Simulation summary

Calculations on a sheet of Ge2PtSe2Te2 (C2/m) (2 layers) with TASK yield an ionization potential of 5.44 eV.

With PBEsol+DMFT, we obtain for HfZrVTe6 (Cm) a largest lasting moment of a d shell in the paramagnet of 1.938 μB, a largest instantaneous moment of a d shell of 2.477 μB and a mass enhancement of the quasiparticles of 2.692.

Calculations on a silicon atom occupying a carbon lattice site (site 5 of 5) in ordered Ta0.2Nb1.8C (P3m1) (doped with 20% silicon) with HSE06 yield a density of states within about 0.4 eV of the Fermi level of 0.357 states/eV per atom.

With PET-OMat-S (machine-learned potential), we obtain for Ag3W5 (Immm) (remark: without LO-TO splitting) a highest zone-center phonon of 203 cm-1.

With r²SCAN, we obtain for an iron atom occupying a magnesium lattice site (4-fold site) in majindeite (Mo3Mg2O8) (1 of 4 replaced) (remark: doubtful: this method may have relaxed the cell to another structure than the given one) a largest spin moment on one atom of 3.647 μB.

With HSE06, we obtain for ordered Al0.625In0.125Ga0.25Sb0.5As0.5 (P1) an energy of mixing from Al5Ga3Sb4As4 and Al5In3Sb4As4 in the Cm structure of 5.286 meV/atom.

With PBEsol, we obtain for the (1 0 0) surface of SnGe4Si (I-4m2) (H-terminated 4.1 Å slab) an electron affinity of 3.35 eV.

Calculations on Fr5HF4 (I4/m) with PET-MAD-S 1.6 (machine-learned potential) yield a shear modulus (Hill average) of 9.51 GPa, a Young's modulus (Hill average) of 25.04 GPa, an elastic constant C11 of 36.03 GPa, an elastic constant C12 of 15.48 GPa, an elastic constant C13 of 14.88 GPa and an elastic constant C33 of 42.29 GPa.

Calculations on a neutral selenium-on-tin antisite (site 2 of 2) in Sn3Ta2Se10 (P-1) (30-atom supercell, referenced to the pure elements) with r²SCAN (remark: doubtful: it includes the strain energy of another functional's geometry) yield a formation energy of 1.92 eV.

Calculations on the (1 1 0) surface of Si2C (I41/amd) (4.6-Å-thick slab) with HSE03 yield an electron affinity of 5.14 eV.

Calculations on a sheet of plumboselite (Pb3SeO5) (Cmc21) (1 layer) with r²SCAN+rVV10 yield a mean distance to the nearest neighbour of 2.003 Å, a height between the outermost atoms of 5.181 Å, a lattice constant a of 5.675 Å and a lattice constant b of 10.55 Å.

Calculations on Se substituting for Cl in Eu2H3Cl (P-3m1) (1 in 4) with HISS yield a calculated widest gap near the Fermi level of 1.268 eV, a calculated gap between filled and empty levels of 0.429 eV, a net spin moment of the cell of 55 μB and a largest spin moment on one atom of 6.796 μB.

Calculations on Cu2ZnSnS4 (I-4) with r²SCAN yield a lattice constant a of 5.414 Å and a lattice constant c of 10.82 Å. Experimentally, Cu2ZnSnS4 (I-4) has a = 5.427, c = 10.848 Å (kesterite, X-ray diffraction).

With MEAM (force field), we obtain for the (11-20) surface of Fe3Co5 (P3m1) (3.7 Å film) a surface energy of 2.25 J/m2.

With r²SCAN, we obtain for InPd6Sb (P-6m2) a density of states within about 0.4 eV of the Fermi level of 0.420 states/eV per atom.

Calculations on PbCd3Se3S (Cm) with optB86b-vdW (remark: doubtful: it includes the strain energy of another functional's geometry) yield a formation energy of -0.51 eV/atom.

Calculations on a zinc atom occupying a copper lattice site in TaCuRb2Se4 (P-1) (1 of 4 replaced) with HSE06 yield a calculated widest gap near the Fermi level of 1.832 eV, a calculated gap between filled and empty levels of 1.024 eV, a net spin moment of the cell of 1 μB and a largest spin moment on one atom of 0.530 μB.

With HSE06, we obtain for an iron atom occupying a cobalt lattice site in CoUO4 (Imma) (1 of 4 replaced) a calculated widest gap near the Fermi level of 1.109 eV, a calculated gap between filled and empty levels of 1.109 eV, a net spin moment of the cell of 13 μB and a largest spin moment on one atom of 3.295 μB.

Calculations on the (0 1 0) surface of Fe2Ti4As3 (Amm2) (22.1-Å-thick slab) with r²SCAN (remark: doubtful) yield a magnetic moment of 0.44 μB/atom.

With PET-MAD-S 1.6 (machine-learned potential), we obtain for Al2RhTa (P4/mmm) a shear modulus (Hill average) of 88.13 GPa, a Young's modulus (Hill average) of 226.7 GPa, an elastic constant C11 of 312.1 GPa, an elastic constant C12 of 95.30 GPa, an elastic constant C13 of 128.8 GPa and an elastic constant C33 of 260.2 GPa.

With r²SCAN+SOC, we obtain for Sn substituting for Mg in SrMgIn2Al (I-4m2) (1 in 5) a density of states within about 0.4 eV of the Fermi level of 0.276 states/eV per atom.

Calculations on a neutral Br vacancy in CoTeBr (Cm) (36-atom cell) with GW (G0W0@r²SCAN) (remark: doubtful) yield a calculated widest gap near the Fermi level of 0.715 eV and a calculated gap between filled and empty levels of 0.715 eV.

Calculations on a neutral palladium-on-scandium antisite in In4Pd2Sc3 (P-6) (27-atom supercell, referenced to the pure elements) with mBEEF (remark: doubtful: it includes the strain energy of another functional's geometry) yield a formation energy of 1.57 eV.

With HSE06, we obtain for Ta4N5 (I4/m) a density of states within about 0.4 eV of the Fermi level of 0.139 states/eV per atom.

Calculations on the (1 0 0) surface of ordered Hf0.5Zr0.5NbSi (I4mm) (5.7-Å-thick slab) with vdW-DF3-opt1 yield a density of states within about 0.2 eV of the Fermi level of 1.079 states/eV per atom.

Calculations on a cadmium atom occupying an indium lattice site in HfInAgS4 (Imma) (1 of 4 replaced) with HSE06 yield a substitution energy of 1.43 eV.

With HSE06, we obtain for a neutral magnesium vacancy defect (next to 3 Ag, 1 Mg and 12 Zn) in Zn8AgMg3 (P3m1) (36-atom supercell) a density of states within about 0.4 eV of the Fermi level of 0.206 states/eV per atom.

With r²SCAN, we obtain for the (0 1 0) surface of MoHfN2 (Pnma) (7.5-Å-thick slab) a mean distance to the nearest neighbour of 2.070 Å, a distance between the film's outermost nuclei of 6.042 Å and a shortest distance between two atoms of 1.974 Å.

Calculations on a manganese atom occupying a magnesium lattice site in AlZr6Mg (P4/mmm) (1 of 4 replaced) with r²SCAN+rVV10 yield a substitution energy of -0.02 eV.

With LDA, we obtain for the (11-20) surface of CoRh4 (R-3m) (7.9-Å-thick slab) (remark: doubtful: it includes the strain energy of another functional's geometry) a surface energy of 2.95 J/m2.

With PBEsol, we obtain for the (11-20) surface of ordered Cd0.2Hg0.4Zn0.4Se (R3m) (6.3-Å-thick slab) a calculated band gap of 1.22 eV.

With r²SCAN+SOC, we obtain for the (1 1 0) surface of In2AuSc3 (P4/mmm) (9.4-Å-thick slab) a work function of 3.86 eV.